{"formula": "coincidence interface of Al3Sc(111) with N-terminated WC-type TaN(0001)", "case": "coincidence-site match of 1:4 surface cells, θ = 0°, TaN strain -1.6%, -1.6%", "xc": "r²SCAN", "remark": "an idealized interface", "shortest Al-N distance across the interface [Å]": 2.01, "shortest Al-Ta distance across the interface [Å]": 3.06, "shortest Sc-N distance across the interface [Å]": 2.17, "shortest Sc-Ta distance across the interface [Å]": 3.20}